Computed values

When Bi on Y's site in cubic Y2O3 (Ia-3) (on the Y site with 6 O neighbours at a mean 2.28 Å, net spin 1 μB at charge +1 and 0 μB at charge 0) is calculated with HISS (remark: one charge is never the lowest (negative U); such values missed their lab check), the emission linewidth at 0 K for electron capture by the +1 charge state is 0.66 eV.

When Sb on Si's site next to interstitial Si in diamond cubic Si (Fd-3m) (net spin 1 μB at charge 0 and 0 μB at charge -1) is calculated with DD-r2SCAN (remark: it has rearranged away from the named sites; such values missed their lab check), the emission linewidth at 0 K for electron capture by the 0 charge state is 0.06 eV and the emission FWHM at 0 K for hole capture in charge state -1 is 0.06 eV.

We ran HISS on As on O's site in bixbyite In2O3 (Ia-3) (net spin 1 μB at charge +4 and 0 μB at charge +3) (remark: it has rearranged away from the named sites; one charge is never the lowest (negative U); such values missed their lab check) and found that its emission linewidth at 0 K for electron capture by the +4 charge state is 0.41 eV.

When the (Al(C) + V(C)) complex in cubic carbon (C) (Fd-3m) (net spin moment: 2 μB for charge -1, 1 μB for charge -2) is calculated with DD-r2SCAN (remark: such values missed their lab check), the emission linewidth at 0 K for electron capture by the -1 charge state is 0.22 eV and the emission FWHM at 0 K for hole capture in charge state -2 is 0.10 eV.

When Ta(In) in indium phosphide (InP) (net spin moment: 1 μB for charge +1, 2 μB for charge 0) is calculated with DD-r2SCAN (remark: such values missed their lab check), the emission linewidth at 0 K for electron capture by the +1 charge state is 0.13 eV and the emission FWHM at 0 K for hole capture in charge state 0 is 0.13 eV.

We ran HSE06 hybrid DFT on Ir(Ti) in rutile titanium dioxide (P4₂/mnm) (net spin moment: 2 μB for charge +1, 1 μB for charge 0) (remark: depends on the cell's size; the host also self-traps holes; such values missed their lab check) and found that its emission FWHM at 0 K for hole capture in charge state 0 is 0.44 eV.

When a vacancy of Ga next to interstitial H in beta-Ga2O3 (C2/m) (on the Ga site with 4 O neighbours at a mean 1.84 Å, net spin 1 μB at charge -1 and 0 μB at charge -2, in a metastable form at charge -2) is calculated with DD-r2SCAN (remark: the host also self-traps holes; such values missed their lab check), the emission FWHM at 0 K for hole capture in charge state -2 is 0.59 eV.

We ran HISS on the (C(O) + V(O)) complex in monoclinic hafnium oxide (on O bonded to 3 Hf at 2.08 Å on average and O bonded to 3 Hf at 2.08 Å on average, magnetization 1 μB per cell at charge +3 and 0 μB per cell at charge +2, not the lowest-energy form at charge +2) (remark: it has rearranged away from the named sites; one charge is never the lowest (negative U); the host also self-traps holes; such values missed their lab check) and found that its emission FWHM at 0 K for hole capture in charge state +2 is 0.54 eV.